Simulation summary

At the r2SCAN+rVV10 level, C19H13BrOS (P-1) shows a hole eff. mass (16° from [10−1]) of 8.0 m₀, a hole effective mass at 19° from the a* axis of 15 m₀ and a hole effective mass at 19° from the b axis of 18 m₀.
At the r2SCAN level, Ta3Ti2Ge3 (P63/mcm) shows a dNN(Ti–Ti) of 2.59 angstrom, a closest Ti–Ge contact distance of 2.64 angstrom and a closest Ta–Ge contact distance of 2.66 angstrom.
According to r2SCAN shifted to the HSE06 gap, Sc2HfS5 (Cmcm) has a long-wavelength limit of the optical refractive index n∞ of 2.56, an ε∞ of 6.54, a real part of the complex refractive index at 589 nm of 2.80, a birefringence in the long-wavelength limit of 0.160, an optical anisotropy Δn (589 nm) of 0.220 and an optical absorption edge at 1 μm⁻¹ (direct transitions only) of 2.86 eV.
At the r2SCAN level, Ta4Cr3Fe (Pmmm) shows a magnitude of the Fe spin magnetic moment with spin-orbit coupling of 0.82 μB and a total spin moment (SOC included) of 1.49 μB per formula unit.
According to r2SCAN+rVV10, La4SbAs3 (Pmmm) has an ε2 at 3 eV excluding the intraband (Drude) term of 9.6 and an ε2 at 5 eV excluding the intraband (Drude) term of 8.2.
At the r2SCAN level, Ti2Zr3 (C2/c) shows an electron count per formula unit in the interstitial region of 0.03.
According to r2SCAN, Sn2Al3PtMg3 (P-62m) has a mean imaginary dielectric constant ε₂ due to interband transitions at wavelengths of 800 to 2500 nm of 15.
According to r2SCAN, Ca2CrNi3P4 (P-4m2) has a magnetization M of 0.26 μB/atom.